{"compound": "zinc-blende SiGe", "system": "H interstitial complexed with a F interstitial, chemically ordered alloy, defect charge 0, point group C_3v", "method": "PBEsol at r²SCAN's lattice", "bond length H-Ge (at the defect, 64-site cell, one k-point) [Å]": 1.589, "bond length F-Si (at the defect, 64-site cell, one k-point) [Å]": 1.729}
{"compound": "Ge-I", "system": "H interstitial complexed with the vacancy, at the experimental lattice parameters, charge state -3, C_3v symmetry", "method": "RPBE", "remark": "the cell may be too small", "bond length H-Ge (at the defect, 64-site cell, one k-point) [Å]": 1.562}